Calculated properties

PBE+D3 gives the point defect Cu(Ag) in AgMg₂Zn (space group Fm-3m, #225) (site fraction 1/8) a DOS within ~0.4 eV of EF of 0.267 states/eV per atom.
rev-vdW-DF2 gives molybdenum diboride (space group P6₃/mmc, #194) (remark: doubtful) a DOS within ~0.4 eV of EF of 0.291 states/eV per atom.